{"formula": "aqueous conversion of [TiO(C2O4)(OH)2]²⁻ (distorted square pyramidal, singlet, ligand bound by 2 carboxyl O) to [TiO(C2O4)(OH)2(H2O)]²⁻ (octahedral, singlet, ligand bound by 2 carboxyl O)", "case": "balanced by liquid water; ligand, in any protonation state: oxalate", "xc": "LC-ωPBE-D3(BJ)/SMD//B3LYP-D4 with no outer waters", "remark": "not checked against measurements", "standard Gibbs energy change at 25 °C [kJ mol⁻¹]": 24.5}
{"formula": "aqueous conversion of [In(C3H6NO3)(H2O)4]²⁺ (octahedral, singlet, ligand bound by 1 amine N and 1 carboxyl O, protonated at alcohol O) to [In(C3H6NO3)(H2O)5]²⁺ (capped octahedral, singlet, ligand bound by 1 amine N and 1 carboxyl O, protonated at alcohol O)", "case": "balanced by liquid water; ligand, in any protonation state: L-serinate", "xc": "PBE0-D3(BJ)/SMD//B3LYP-D4 with no outer waters", "remark": "not checked against measurements", "standard Gibbs energy change at 25 °C [kJ mol⁻¹]": 31.0}
{"formula": "the aqueous conversion of [Ga(C4H5NO2)(OH)(H2O)4]²⁺ (octahedral, singlet, ligand bound by 1 carbonyl O, protonated at amide N) to [Ga(C4H4NO2)(H2O)5]²⁺ (octahedral, singlet, ligand bound by 1 amide N)", "case": "balanced by liquid water; ligand, in any protonation state: succinimidate", "xc": "PBE0-D3(BJ)/SMD//B3LYP-D4 with no outer waters", "remark": "not checked against measurements", "standard Gibbs energy change at 25 °C [kJ mol⁻¹]": -14.3}
{"formula": "the aqueous conversion of [Ti(C6H5O)(OH)3(H2O)] (trigonal bipyramidal, singlet, ligand bound by 1 phenolic O) to [Ti(C6H5O)(OH)3] (tetrahedral, singlet, ligand bound by 1 phenolic O)", "case": "balanced by liquid water; ligand, in any protonation state: phenolate", "xc": "ωB97M-V/SMD//B3LYP-D4 with 12 explicit outer waters and a learned potential's vibrations", "remark": "not checked against measurements; unsure by about 10 kJ/mol", "standard Gibbs energy change at 25 °C [kJ mol⁻¹]": 26.0}
{"formula": "the aqueous conversion of [In(C3H4N2)(OH)(H2O)4]²⁺ (octahedral, singlet, ligand bound by 1 ring N, protonated at ring N) to [In(C3H4N2)(OH)(H2O)5]²⁺ (pentagonal bipyramidal, singlet, ligand bound by 1 ring N, protonated at ring N)", "case": "balanced by liquid water; ligand, in any protonation state: pyrazole", "xc": "LC-ωPBE-D3(BJ)/SMD//B3LYP-D4 with no outer waters", "remark": "not checked against measurements", "standard Gibbs energy change at 25 °C [kJ mol⁻¹]": 23.8}
{"formula": "aqueous conversion of [Cu(C2H2N3)(H2O)5]⁺ (octahedral, doublet, ligand bound by 1 ring N) to [Cu(C2H2N3)(H2O)4]⁺ (square pyramidal, doublet, ligand bound by 1 ring N)", "case": "balanced by liquid water; ligand, in any protonation state: 1,2,4-triazole", "xc": "ωB97M-V/SMD//B3LYP-D4 with no outer waters", "remark": "not checked against measurements", "standard Gibbs energy change at 25 °C [kJ mol⁻¹]": 1.8}
{"formula": "aqueous conversion of [FeF3(H2O)2]⁻ (trigonal bipyramidal, quintet) to [FeF3(H2O)3]⁻ (octahedral, quintet)", "case": "water in the balanced reaction taken as liquid", "xc": "ωB97M-V/SMD//B3LYP-D4 with no outer waters", "remark": "not checked against measurements", "standard Gibbs energy change at 25 °C [kJ mol⁻¹]": 20.0}
{"formula": "the aqueous conversion of [Bi(OH)(H2O)5]²⁺ (pentagonal pyramidal, singlet) to [Bi(OH)(H2O)4]²⁺ (square pyramidal, singlet)", "case": "balanced by liquid water", "xc": "PBE0-D3(BJ)/SMD//B3LYP-D4 with no outer waters", "remark": "not checked against measurements", "standard Gibbs energy change at 25 °C [kJ mol⁻¹]": 2.1}
{"formula": "aqueous conversion of [Mn(NH3)4(H2O)2]²⁺ (octahedral, sextet) to [Mn(NH3)4]²⁺ (tetrahedral, sextet)", "case": "water in the balanced reaction taken as liquid", "xc": "LC-ωPBE-D3(BJ)/SMD//B3LYP-D4 with no outer waters", "remark": "not checked against measurements", "standard Gibbs energy change at 25 °C [kJ mol⁻¹]": 2.3}
{"formula": "aqueous conversion of [Zn(C2O4)(OH)(H2O)2]⁻ (distorted trigonal bipyramidal, singlet, ligand bound by 2 carboxyl O) to [Zn(C2O4)(OH)(H2O)]⁻ (tetrahedral, singlet, ligand bound by 2 carboxyl O)", "case": "balanced by liquid water; ligand, in any protonation state: oxalate", "xc": "ωB97M-V/SMD//B3LYP-D4 with no outer waters", "remark": "not checked against measurements", "standard Gibbs energy change at 25 °C [kJ mol⁻¹]": -1.8}
{"formula": "aqueous conversion of [Co(HO2)(OH)(H2O)4] (octahedral, quartet, ligand bound by 1 O, protonated at O) to [Co(HO2)(OH)(H2O)3] (trigonal bipyramidal, quartet, ligand bound by 1 O, protonated at O)", "case": "balanced by liquid water; ligand, in any protonation state: peroxide", "xc": "ωB97M-V/SMD//B3LYP-D4 with no outer waters", "remark": "not checked against measurements", "standard Gibbs energy change at 25 °C [kJ mol⁻¹]": -5.1}
{"formula": "aqueous conversion of [Bi(NH3)4(H2O)4]³⁺ (dodecahedral, singlet) to [Bi(NH3)4(H2O)2]³⁺ (octahedral, singlet)", "case": "water in the balanced reaction taken as liquid", "xc": "ωB97M-V/SMD//B3LYP-D4 with 12 explicit outer waters and a learned potential's vibrations", "remark": "not checked against measurements; unsure by about 10 kJ/mol", "standard Gibbs energy change at 25 °C [kJ mol⁻¹]": 16.0}
{"formula": "aqueous conversion of [Cu(C6H5N3)(H2O)2]⁺ (distorted T-shaped, singlet, ligand bound by 1 ring N, protonated at ring N) to [Cu(C6H5N3)(H2O)3]⁺ (tetrahedral, singlet, ligand bound by 1 ring N, protonated at ring N)", "case": "balanced by liquid water; ligand, in any protonation state: benzotriazole", "xc": "LC-ωPBE-D3(BJ)/SMD//B3LYP-D4 with no outer waters", "remark": "not checked against measurements", "standard Gibbs energy change at 25 °C [kJ mol⁻¹]": 11.4}
{"formula": "aqueous conversion of [Al(C3H2O4)(H2O)4]⁺ (octahedral, singlet, ligand bound by 2 carboxyl O) to [Al(C3H3O4)(OH)(H2O)4]⁺ (octahedral, singlet, ligand bound by 1 carboxyl O, protonated at carboxyl O)", "case": "balanced by liquid water; ligand, in any protonation state: malonate", "xc": "PBE0-D3(BJ)/SMD//B3LYP-D4 with no outer waters", "remark": "not checked against measurements", "standard Gibbs energy change at 25 °C [kJ mol⁻¹]": 35.1}
{"formula": "aqueous conversion of [PbCl2(H2O)] (trigonal pyramidal, singlet) to [PbCl2(H2O)2] (seesaw, singlet)", "case": "water in the balanced reaction taken as liquid", "xc": "ωB97M-V/SMD//B3LYP-D4 with no outer waters", "remark": "not checked against measurements", "standard Gibbs energy change at 25 °C [kJ mol⁻¹]": 1.8}
{"formula": "aqueous conversion of [RuF5(OH)]³⁻ (octahedral, doublet) to [RuF5(OH)]³⁻ (octahedral, quartet)", "xc": "PBE0-D3(BJ)/SMD//B3LYP-D4 with no outer waters", "remark": "not checked against measurements", "standard Gibbs energy change at 25 °C [kJ mol⁻¹]": 62.8}